DFT results

Within DFT (PBE), In4AlGaN6 in Pm (1 + 1 superlattice) (remark: doubtful: it includes the strain energy of another functional's geometry) is found to have a ΔEf of -0.13 eV/atom.
Within AM05, wurtzite GaSb in P63mc (remark: doubtful: it includes the strain energy of another functional's geometry) is found to have a ΔEf of -0.14 eV/atom. As measured, GaSb (zincblende, F-43m) has a formation enthalpy of -44 kJ/mol (298 K).
Ti6AlInC2 in P4/mmm (1 + 1 superlattice) was studied in DFT (PBE) (remark: doubtful: it includes the strain energy of another functional's geometry), where its ΔEf equals -0.60 eV/atom.
Within PET-MAD-S 1.6 (machine-learned potential), Li4BaNaSi2 in P2_1/m (2 + 2 superlattice) (remark: doubtful: it relaxed to a cell whose proportions differ from the given one's by over 8%) is found to have a ΔEf of -0.20 eV/atom.
Within MACE-MPA-0 (machine-learned potential), LaGe2 (lanthanum digermanide) in P6/mmm is found to have a ΔEf of -0.67 eV/atom.
Within DFT (PBEsol), Zr3Nb3Hg2 in P321 (3 + 3 superlattice) is found to have a ΔEf of -0.09 eV/atom.
TaMoS4 in P-6m2 was studied in optB88-vdW (remark: doubtful: it includes the strain energy of another functional's geometry), where its ΔEf equals -1.13 eV/atom.
Within MACE-MPA-0 (machine-learned potential), Al2SbBi in P-4m2 is found to have a ΔEf of -0.04 eV/atom.
Within DFT (r2SCAN), NbMo3 in R-3m is found to have a ΔEf of -0.08 eV/atom.
Within DFT-LDA, a sheet of WSe2 (remark: doubtful: it includes the strain energy of another functional's geometry) is found to have a ΔEf of -0.54 eV/atom.
Within MACE-MPA-0 (machine-learned potential), RbKNb2O6 in P4mm (1 + 1 superlattice) is found to have a ΔEf of -2.56 eV/atom.
Within DFT (PBEsol), ThPS in P4/nmm is found to have a ΔEf of -1.65 eV/atom.
Within rSCAN, PdNiSTe in P3m1 (remark: doubtful: it includes the strain energy of another functional's geometry) is found to have a ΔEf of -0.21 eV/atom.
InGaSbBi in R3m (2 + 2 superlattice) was studied in PET-MAD-S 1.6 (machine-learned potential), where its ΔEf equals -0.12 eV/atom.
In4P2SbAs in P-4m2 (2 + 2 superlattice) was studied in DFT (PBE), where its ΔEf equals -0.17 eV/atom.
Within DFT (PBEsol), Fe2Co2N in P4/mmm (remark: doubtful: it includes the strain energy of another functional's geometry) is found to have a ΔEf of -0.07 eV/atom.
Li2SrTaNbO7 in P4/mmm (2 + 2 superlattice) was studied in MACE-MPA-0+D3(BJ) (machine-learned potential), where its ΔEf equals -2.91 eV/atom.
Within DFT (r2SCAN), InMnO3 in P63/mmc (remark: not the ground state; doubtful: it includes the strain energy of another functional's geometry) is found to have a ΔEf of -1.98 eV/atom.
Within SevenNet-l3i5+D3(BJ) (machine-learned potential), TiSnSe2S2 in P3m1 (2 + 2 superlattice) is found to have a ΔEf of -0.82 eV/atom.
Within DFT (r2SCAN), TiMoSi2 in P-6m2 is found to have a ΔEf of -0.33 eV/atom.
Within DFT (r2SCAN), SnGeSeS in Cm (2 + 2 superlattice) (remark: doubtful: it includes the strain energy of another functional's geometry) is found to have a ΔEf of -0.27 eV/atom.
Within DFT (PBE), WMoSe4 in P-6m2 (remark: doubtful: it includes the strain energy of another functional's geometry) is found to have a ΔEf of -0.59 eV/atom.
Within DFT (PBEsol), BaSrNbTiO6 in P4/mmm (2 + 2 superlattice) is found to have a ΔEf of -3.13 eV/atom.
Within PET-OMat-S (machine-learned potential), Rb2Li2SeS in P21/m (2 + 2 superlattice) is found to have a ΔEf of -1.19 eV/atom.